Simulation summary

InAlTe₃ (indium aluminum telluride) in Cc / DD-r2SCANH with spin-orbit coupling / calculated band gap 1.63 eV